DFT results

Ba$_{2}$Pt$_{2}$InSnGe$_{4}$ (P4mm) (superlattice with a 1 + 1 repeat) was studied in GGA-PBEsol, where its elastic Debye temperature equals 237.1 K. Within MACE-MPA-0 (machine-learned potential), Nb4Co6SiGe (P-3m1) (1 + 1 superlattice) is found to have an elastic Debye temperature of 462.7 K. NbMoCN (P-3m1) (superlattice with a 2 + 2 repeat) was studied in PET-OMat-S (machine-learned potential), where its elastic Debye temperature equals 739.6 K. Within PET-OMat-S (machine-learned potential), IrCd$_{2}$Sn$_{2}$ (Aea2) (superlattice with a 1 + 1 repeat) is found to have an elastic Debye temperature of 115.8 K. Ba$_{4}$Sb$_{2}$Sn$_{2}$AsP (Pm) (superlattice with a 1 + 1 repeat) was studied in SevenNet-0 (machine-learned potential), where its elastic Debye temperature equals 105.1 K. Within GGA-PBEsol, LiCoIrSi (P3m1) (superlattice with a 3 + 3 repeat) is found to have an elastic Debye temperature of 504.2 K. Hg$_{2}$SnGeAs$_{2}$P$_{2}$ (C2) (superlattice with a 1 + 1 repeat) was studied in MACE-MPA-0 (machine-learned potential), where its elastic Debye temperature equals 161.2 K. Within PET-OMat-S+D3(BJ) (machine-learned potential), Cs2AuCuTe2 (C2/m) is found to have an elastic Debye temperature of 84.58 K. Zr$_{3}$Pt$_{2}$Ni (P2$_{1}$/m) was studied in SevenNet-l3i5 (machine-learned potential), where its elastic Debye temperature equals 200.1 K. CoIrNiPtCu$_{6}$ (Pm) (superlattice with a 1 + 1 repeat) was studied in PET-OMat-S (machine-learned potential), where its elastic Debye temperature equals 354.4 K. MoWFe$_{6}$ (Amm2) (superlattice with a 1 + 1 repeat) was studied in PET-OMat-S (machine-learned potential), where its elastic Debye temperature equals 380.8 K. Within PET-OMat-S (machine-learned potential), YCu2Ni2In (Imm2) (1 + 1 superlattice) is found to have an elastic Debye temperature of 318.2 K. Within r²SCAN, ScTiAu$_{2}$ (Pmm2) (superlattice with a 1 + 1 repeat) (remark: doubtful) is found to have an elastic Debye temperature of 220.6 K. Within GFN1-xTB (tight binding), Si2SnGe (P-4m2) (2 + 2 superlattice) is found to have an elastic Debye temperature of 306.6 K. Within MACE-MPA-0 (machine-learned potential), SrCoPdGa (Pmm2) (superlattice with a 1 + 1 repeat) is found to have an elastic Debye temperature of 214.3 K. Within PET-MAD-S 1.6 (machine-learned potential), Zr$_{2}$CuAsP (P3m1) (superlattice with a 2 + 2 repeat) is found to have an elastic Debye temperature of 395.6 K. NaPoSeS (I-4m2) (superlattice with a 1 + 1 repeat) was studied in PET-MAD-S 1.6 (machine-learned potential), where its elastic Debye temperature equals 224.8 K. Within GGA-PBEsol, Ti$_{2}$Co$_{3}$Ir$_{3}$ (R-3m) (superlattice with a 1 + 1 repeat) is found to have an elastic Debye temperature of 466.7 K. Within PET-OMat-S (machine-learned potential), Sc$_{3}$Ru$_{2}$Fe (Cmmm) is found to have an elastic Debye temperature of 317.2 K. Within EAM (force field), CoAgCu$_{4}$ (Amm2) (superlattice with a 1 + 1 repeat) is found to have an elastic Debye temperature of 246.1 K. Within PET-MAD-S 1.6 (machine-learned potential), Mg$_{3}$ZnSeSTe$_{2}$ (Pmm2) (superlattice with a 1 + 1 repeat) is found to have an elastic Debye temperature of 244.2 K. Within r²SCAN, SrCaO$_{2}$ (R-3m) (superlattice with a 2 + 2 repeat) is found to have an elastic Debye temperature of 528.5 K. B2 MoW (Pm-3m) (superlattice with a 1 + 1 repeat) was studied in GGA-PBEsol, where its elastic Debye temperature equals 413.1 K. CsRbKCu3AsP (R3m) (1 + 1 superlattice) was studied in GGA-PBEsol, where its elastic Debye temperature equals 133.3 K.